First-principles data

DFT-PBEsol run on CsPbP in #160 finished: E_form = -0.28 eV/atom
DFT-r2SCAN run on ZnSiAsP in #24, m/n superlattice, m = 1, n = 1 finished: E_form = -0.33 eV/atom
DFT-PBEsol run on AgGa2S3Br in #8 (remark: doubtful) finished: harmonic average of the effective mass of holes over crystal directions = 1.007 m_e
r²SCAN-L run on Zn2GaMg in #12 finished: average DOS within approximately ±0.4 eV of the Fermi level = 0.318 states/eV per atom